r2SCAN+rVV10 predicts that Si-substituted Pbca Hf0.5Zr0.5O2 (antipolar orthorhombic), Si/(all cations) = 6.25% (clamped to the polar phase's (001) plane at +2% biaxial strain, in its own lowest orientation, one quasi-random Hf15Zr15Si2O64 cell) has an effective coordination of O atoms of 3.1 and an average bond length of O of 2.089 Å.
r2SCAN+rVV10 gives the polar Pca2₁ phase of Hf0.5Zr0.5O2 with 6.25 cat.% Ti (clamped to the polar phase's (001) plane at +3% biaxial strain, in its own lowest orientation, one quasi-random Hf15Zr15Ti2O64 cell) an effective coordination of O atoms of 3.2 and an average bond length of O of 2.124 Å.
r2SCAN+rVV10 predicts that Ba+Nb co-substituted ZrO2 with the tetragonal P42/nmc structure (cation-site fractions: 3.12% Ba, 6.25% Nb) (stress-free, one quasi-random Zr29Nb2BaO64 cell) (remark: the tetragonal cell is distorted, and is tetragonal only on average) has an effective coordination of O atoms of 3.1 and an average bond length of O of 2.137 Å.
r2SCAN+rVV10 gives monoclinic (P21/c) Hf0.5Zr0.5O2 with Ga on 12.5% of the cation sites and compensating vacancies on 3.12% of the O sites (stress-free, one quasi-random Hf14Zr14Ga4O62 cell) an effective coordination of O atoms of 3.3 and an average bond length of O of 2.102 Å.
r2SCAN+rVV10 gives monoclinic (P21/c) Hf0.5Zr0.5O2 with Pb on 9.38% of the cation sites and compensating vacancies on 4.69% of the O sites (stress-free, one quasi-random Zr15Hf14Pb3O61 cell) an effective coordination of O atoms of 3.2 and an average bond length of O of 2.131 Å.
r2SCAN+rVV10 gives P42/nmc-phase Hf0.5Zr0.5O2 whose cation sites are 6.25% Lu and whose O sites are 1.56% vacant, the vacancies compensating the dopant (clamped to the polar phase's (111) plane at 0% biaxial strain, in its own lowest orientation, one quasi-random Hf15Zr15Lu2O63 cell) an effective coordination of O atoms of 3.4 and an average bond length of O of 2.155 Å.
r2SCAN+rVV10 gives non-polar orthorhombic (Pbcn) HfO2 with La on 6.25% of the cation sites, Al on 6.25% of the cation sites and compensating vacancies on 3.12% of the O sites (stress-free, one quasi-random Hf28La2Al2O62 cell) an effective coordination of O atoms of 2.8 and an average bond length of O of 2.063 Å.
r2SCAN+rVV10 gives monoclinic (P21/c) Hf0.5Zr0.5O2 with Y on 12.5% of the cation sites and compensating vacancies on 3.12% of the O sites (clamped to the polar phase's (001) plane at 0% biaxial strain, in its own lowest orientation, one quasi-random Hf14Zr14Y4O62 cell) an effective coordination of O atoms of 3.4 and an average bond length of O of 2.138 Å.
r2SCAN+rVV10 predicts that polar orthorhombic (Pca21) HfO2 with In on 3.12% of the cation sites and Ta on 3.12% of the cation sites (stress-free, one quasi-random Hf30InTaO64 cell) has an effective coordination of O atoms of 3.4 and an average bond length of O of 2.128 Å.
r2SCAN+rVV10 gives Gd+Nb co-substituted HfO2 with the tetragonal P42/nmc structure (cation-site fractions: 6.25% Gd, 6.25% Nb) (stress-free, one quasi-random Hf28Gd2Nb2O64 cell) (remark: the tetragonal cell is distorted, and is tetragonal only on average) an effective coordination of O atoms of 3.2 and an average bond length of O of 2.127 Å.
r2SCAN+rVV10 predicts that P21/c HfO2 co-doped with 3.12% La and 3.12% Al on the cation sublattice, charge-compensated by vacancies on 1.56% of O sites (stress-free, one quasi-random Hf30LaAlO63 cell) has an effective coordination of O atoms of 3.4 and an average bond length of O of 2.120 Å.
r2SCAN+rVV10 predicts that Hf0.5Zr0.5O2:La (Pca2₁, 6.25% cation-site substitution, 1.56% of O sites vacant for charge balance) (clamped to the polar phase's (001) plane at +2% biaxial strain, in its own lowest orientation, one quasi-random Hf15Zr15La2O63 cell) has an effective coordination of O atoms of 3.3 and an average bond length of O of 2.148 Å.
r2SCAN+rVV10 predicts that the tetragonal (P42/nmc) phase of Hf0.5Zr0.5O2 with cation-site La on 12.5% of cation sites and anion-site F on 6.25% of anion sites (stress-free, one quasi-random Hf14Zr14La4O60F4 cell) (remark: the tetragonal cell is distorted, and is tetragonal only on average) has an effective coordination of O atoms of 3.3, an average bond length of O of 2.156 Å, an effective coordination of F atoms of 2.6 and an average bond length of F of 2.252 Å.
r2SCAN+rVV10 predicts that P21/c ZrO2 co-doped with 6.25% Gd and 3.12% Ge on the cation sublattice, charge-compensated by vacancies on 1.56% of O sites (stress-free, one quasi-random Zr29Gd2GeO63 cell) has an effective coordination of O atoms of 3.3 and an average bond length of O of 2.130 Å.
r2SCAN+rVV10 gives polar orthorhombic (Pca21) ZrO2 with Gd on 6.25% of the cation sites and Ta on 6.25% of the cation sites (stress-free, one quasi-random Zr28Gd2Ta2O64 cell) an effective coordination of O atoms of 3.3 and an average bond length of O of 2.142 Å.
r2SCAN+rVV10 predicts that Sn-substituted Pbca Hf0.5Zr0.5O2 (antipolar orthorhombic), Sn/(all cations) = 12.5% (stress-free, one quasi-random Hf14Zr14Sn4O64 cell) has an effective coordination of O atoms of 3.5 and an average bond length of O of 2.138 Å.